DFT results

Within DD-RSH-CAM, a vacant sulfur site in Ag$_2$HfS$_6$Sc$_2$ (space group P-31m, No. 162) (remark: further charges may be stable; The perfect crystal gains by a distortion that a defect or a carrier set off in another calculation, so it is probably unstable at 0 K, and these numbers are for the undistorted form) is found to have a transition level above valence band (+2/0) of 1.14 eV and a transition level below conduction band (+2/0) of 0.99 eV.